structurally rearranged amorphous Si3N4 surface bearing NH2 and NH groups, one impact of a neutral 25 eV H atom, normal incidence (θ = 0°), target point 0.1 Å from the highest Si atom, passing 0.60 Å from H 0.7 Å above the top and 0.66 Å from N at top level, slab held at 0 K, depth below the uppermost host atom (negative values above it) by r2SCAN molecular dynamics (remark: one trajectory, not a mean; a learned potential made the glass) -> depth of the projectile (at 5.9 fs) 0.22 Å, depth of the projectile (at 7 fs) 0.73 Å, depth of the projectile (at 11.2 fs) 1.64 Å, depth of the projectile (at 15.5 fs) 2.13 Å, depth of the projectile (at 15.7 fs) 2.12 Å, depth of the projectile (at 18.1 fs) 1.20 Å
hydroxylated monoclinic HfO2(001), with 7.6 bridging OH per nm², after adding 7.6 HF per nm², one impact of a neutral 25 eV Ar atom, incident along the normal, aimed at a point 0.1 Å from the highest Hf atom, on a line that passes 0.70 Å from F at the top and 1.99 Å from H at the top, slab at 0 K, depths below the host's highest atom, negative above it by r2SCAN molecular dynamics (remark: one trajectory, not a mean) -> depth of the projectile (at 1.2 fs) -3.19 Å, depth of the projectile (at 7.1 fs) -2.54 Å, depth of the projectile (at 13 fs) -1.90 Å, depth of the projectile (at 20.4 fs) -1.19 Å, depth of the projectile (at 29.8 fs) -0.62 Å, depth of the projectile (at 49.4 fs) -0.11 Å
Si(110), with one H on each top Si atom, one impact of a neutral 25 eV Ar atom, incident along the normal, aimed at a point 0.1 Å from the highest Si atom, on a line that passes 0.91 Å from H 1.2 Å above the top and 0.10 Å from Si at the top, slab at 0 K, depths below the host's highest atom, negative above it by r2SCAN molecular dynamics (remark: one trajectory, not a mean) -> depth of the projectile (at 1.2 fs) -4.04 Å, depth of the projectile (at 7.1 fs) -3.39 Å, depth of the projectile (at 13.1 fs) -2.74 Å, depth of the projectile (at 19.7 fs) -2.05 Å, depth of the projectile (at 26.9 fs) -1.41 Å, depth of the projectile (at 28.4 fs) -1.31 Å
Mo(110) covered by a half-monolayer O adlayer in threefold hollows, (2×1) periodicity, one impact of a neutral 25 eV Xe atom, normal incidence, aimed 0.1 Å from the highest Mo atom, on a line passing 1.77 Å from O 1.1 Å above the top and 1.78 Å from O 1.1 Å above the top, slab at 0 K, depth measured below the host's highest atom, negative above it by r2SCAN molecular dynamics (remark: one trajectory, not a mean) -> depth of the projectile (at 1.3 fs) -4.59 Å, depth of the projectile (at 11.6 fs) -3.97 Å, depth of the projectile (at 22.3 fs) -3.32 Å, depth of the projectile (at 33.3 fs) -2.67 Å, depth of the projectile (at 45.2 fs) -2.03 Å, depth of the projectile (at 51 fs) -1.80 Å